1. MgPd5Al4 (space group P4/mmm): PET-OMat-S (machine-learned potential) softest optical mode frequency at q = 0 (negative if unstable) 56.42 cm⁻¹
2. Ga2AlBAs4 (space group P3m1): HSE06 calculated band gap 0.62 eV
3. AgIn2Au (space group I4mm): optB88-vdW DOS near E_F (about ±0.2 eV) 0.318 states/eV per atom, Fermi-surface average of v_F 10.05 10⁵ m/s
4. LaGaGe (space group P6/mmm): MS2 formation energy -0.79 eV per atom